Task: estimate the TASK result for Sn3TiSe8 (P2/m) (under uniaxial strain of +2.4% in the [100] direction).
Answer: theoretical energy band gap 0.00 eV

Experimentally, PdCu3 (Fm-3m) has a band gap of 0 eV (a metal, no gap).
Q: What does HSE06 give for PdCu3 (R-3m)?
A: The theoretical energy band gap is 0.00 eV.

Q: What does vdW-DF2 give for ordered Sb2Se2Te0.5S0.5 (P2/m)?
A: The theoretical energy band gap is 0.18 eV.

Q: What does DD-r²SCANH give for barium sulfite (P2_1/m)?
A: The theoretical energy band gap is 7.48 eV.

Task: estimate the HSE06+D3(BJ) result for GaCl (Cmcm) (+1.6% uniaxial strain along [001], other dimensions held) (remark: doubtful: it relaxed to a cell whose proportions differ from the given one's by over 8%).
Answer: theoretical energy band gap 1.22 eV

Task: estimate the HISS result for In4PAs2Sb (P-4m2).
Answer: theoretical energy band gap 0.75 eV

Q: What does evGW@r²SCAN give for AlSiTe3 (C2/m)?
A: The theoretical energy band gap is 1.95 eV.

Task: estimate the HISS result for Pt2CsFr3H4 (Amm2) (+3% (100) biaxial strain, out-of-plane dimension fixed).
Answer: theoretical energy band gap 2.21 eV

Q: What does mBEEF give for Ni5Nb (Cmmm)?
A: The theoretical energy band gap is 0.00 eV.

Q: What does r²SCANh give for PdCs2Se2 (Immm) (keeping the Cs2PdS2 lattice)?
A: The theoretical energy band gap is 1.76 eV.

Task: estimate the DD-RSH-CAM result for Ge2N2O (Cmc2_1).
Answer: theoretical energy band gap 5.75 eV

Task: estimate the HSE06+D3 result for AlAuS2 (Pccm).
Answer: theoretical energy band gap 2.35 eV

Task: estimate the HSE06 result for ZnCuNiLa (R3m) (keeping the YNiCuZn lattice).
Answer: theoretical energy band gap 0.00 eV

Task: estimate the HSE06 result for ordered Hg0.25Zn0.75S (Amm2).
Answer: theoretical energy band gap 2.14 eV

Q: What does LDA give for Cu10InSn (C2/m) (-2.4% biaxial strain in the (010) plane, other dimensions held)?
A: The theoretical energy band gap is 0.00 eV.

Task: estimate the r²SCAN0 result for Zn5MgO6 (P3m1).
Answer: theoretical energy band gap 3.79 eV